Calculated properties

Formula, Symmetry, Method, Volume [Å3/atom]
orthorhombic CoO6Y3, "Cmc21, No. 36", r²SCAN+U, 13.3
PrRh2Zn4, P42/mnm, DFT (r2SCAN), 16.8
monoclinic Bi4HgSe7, "C2/m, No. 12", r²SCAN+rVV10, 28.5
orthorhombic Ba3Pd2Sn2, "Pbcm, No. 57", DFT (r2SCAN), 31.1